Calculated properties

SnVW2S8 in Imm2, No. 44 was studied in DFT-r2SCAN, where its magnetic moment per atom equals 0.11 Bohr magnetons per atom.
Sn2FeMn3F12 in C2, No. 5 was studied in DFT-r2SCAN, where its magnetic moment per atom equals 1.06 Bohr magnetons per atom.
MnCs2F6 in P-3m1, No. 164 ((0001) plane strained biaxially by +1%) was studied in vdW-DF-cx, where its magnetic moment per atom equals 0.33 Bohr magnetons per atom.
Fe5In in Cmmm was studied in mBEEF, where its magnetic moment per atom equals 2.25 Bohr magnetons per atom.
La2NiO4 in I4/mmm (+1.5% uniaxial strain along [001]) was studied in LDA+U (remark: not the ground state), where its magnetic moment per atom equals 0.29 Bohr magnetons per atom.
Al3VZr2 in R-3m, No. 166 (alternating spin-up and spin-down (0001) planes) was studied in DFT-HSE06, where its magnetic moment per atom equals 0.00 Bohr magnetons per atom.
Ni6CoFe in P4/mmm, No. 123 was studied in DFT (LDA), where its magnetic moment per atom equals 0.99 Bohr magnetons per atom.
ZnCu2Mn in P4/mmm, No. 123 was studied in DFT-PBEsol, where its magnetic moment per atom equals 0.00 Bohr magnetons per atom.
Pt5Co2Mn in Cmmm, No. 65 was studied in DFT-PBEsol, where its magnetic moment per atom equals 1.04 Bohr magnetons per atom.
FePdSrAs2 in F222, No. 22 was studied in DFT-HSE06, where its magnetic moment per atom equals 0.00 Bohr magnetons per atom.
Within DFT-HSE06, VNiSi in P-62m (remark: not the ground state) is found to have a magnetic moment per atom of 0.57 Bohr magnetons per atom.
Within HSE12s, Ba2FeTaO6 in P4/mmm (+0.8% biaxial strain in the (001) plane) (remark: not the ground state) is found to have a magnetic moment per atom of 0.50 Bohr magnetons per atom.
Within LDA+U+SOC, CmCl3 in P6_3/m, No. 176 (under +3.6% shear between [11-20] and [1-100]) is found to have a magnetic moment per atom of 1.65 Bohr magnetons per atom.
Within v2-sregTM, SrFe2Se4 in I4/m (+2.4% biaxial strain in the (001) plane, other dimensions held) is found to have a magnetic moment per atom of 0.75 Bohr magnetons per atom.
NbCoNiAl in F-43m (-1.5% biaxial strain in the (001) plane, other dimensions held) was studied in DFT-PBEsol, where its magnetic moment per atom equals 0.16 Bohr magnetons per atom.
Within DFT-PBEsol, NpMn2Si2 in I4/mmm is found to have a magnetic moment per atom of 1.37 Bohr magnetons per atom.
Within PBEsol+SOC, TiCo in P4/mmm (on the lattice of TiIr) is found to have a magnetic moment per atom of 0.00 Bohr magnetons per atom.
Within DFT (LDA), Cu6NiCo in Cmmm, No. 65 is found to have a magnetic moment per atom of 0.18 Bohr magnetons per atom.
MnLi2Cl4 in I-4, No. 82 was studied in DFT-PBEsol, where its magnetic moment per atom equals 0.71 Bohr magnetons per atom.
PdFe4Hf in F-43m, No. 216 was studied in DFT (LDA), where its magnetic moment per atom equals 1.04 Bohr magnetons per atom.
Within vdW-DF2, In3TiSn2O6 in C2/m (C2/m order with 67% unlike pairs) is found to have a magnetic moment per atom of 0.07 Bohr magnetons per atom.
MnBeTe2 in I-42d, No. 122 was studied in HLE17, where its magnetic moment per atom equals 0.00 Bohr magnetons per atom.
Ga4Ni5Mn in P4/mmm, No. 123 was studied in DFT-PBEsol, where its magnetic moment per atom equals 0.41 Bohr magnetons per atom.
L10 MnPt (+3% biaxial strain parallel to (100), zero out-of-plane strain) was studied in AM05, where its magnetic moment per atom equals 0.00 Bohr magnetons per atom.